DFT results

N_O + H near the interface of amorphous HfO2 on amorphous InGaZn4O7, 2.7 Å into the amorphous InGaZn4O7 from interface 1 by HSE06 hybrid DFT (remark: one site in one model; includes a wider rearrangement of the stack; the passivant doesn't stay bonded at the defect; binding against interstitial H probably comes from the glass's unlike sites, not an attraction; not checked against measurements) => binding energy (positive if bound) relative to interstitial H 5.8 Å into the amorphous InGaZn4O7 (Fermi level at mid-gap of amorphous InGaZn4O7) 0.59 eV
Ru(0001) (clean) vs. a-SiO2 (4.1 OH nm⁻²), initial uptake of (2,4-dimethylpentadienyl)(ethylcyclopentadienyl)ruthenium after the inhibitor butanal (100 Pa; a layer with a one-molecule gap in each cell wherever it stays), precursor at 10 Pa by transition-state theory on r²SCAN+rVV10 (no better than guessing on published processes) (remark: this method missed its lab check on sticking probabilities; first steps on ideal surfaces, not a film's selectivity; one patch of a glass that a learned potential made; the limits are for a further step that takes 1 s or no time; the slab has a lower form; this approach missed its lab check on selectivity; uptake on Ru(0001) may be too high; uptake on SiO2 is rough) => lower limit of log10 of the uptake rate on Ru(0001) over that on SiO2 (150 °C) -1.2, upper limit of log10 of the uptake rate on Ru(0001) over that on SiO2 (150 °C) 6.5
CHNHC/Ru(10-11) by r²SCAN+rVV10//rev-vdW-DF2 (remark: the same calculation in rev-vdW-DF2 missed its lab check) => formation energy (against CH4(g), NH3(g) and H2(g)) 2.22 eV
gaseous HBr, name: hydrogen bromide by binary-encounter-Bethe (BEB) theory on Hartree-Fock orbitals with an ωB97M-V threshold (remark: not checked against measurements) => electron-impact ionization rate coefficient (Maxwellian electrons, kT = 2 eV) 1.2e-16 m³/s, electron-impact ionization rate coefficient (Maxwellian electrons, kT = 3 eV) 1.1e-15 m³/s, electron-impact ionization rate coefficient (Maxwellian electrons, kT = 5 eV) 7.2e-15 m³/s, electron-impact ionization rate coefficient (Maxwellian electrons, kT = 10 eV) 3.6e-14 m³/s